Computed values

A neutral B monovacancy (site 2 of 2) in orthorhombic CaCr2B6 [Immm] (27-atom simulation cell) was studied in BEEF-vdW, where its D(E) averaged from about 0.4 eV below to about 0.4 eV above E_F equals 0.476 states/eV per atom, its spin polarization near E_F equals 4.48 %, its cell spin magnetic moment equals 1.97 Bohr magnetons and its highest spin moment of any atom equals 1.265 Bohr magnetons.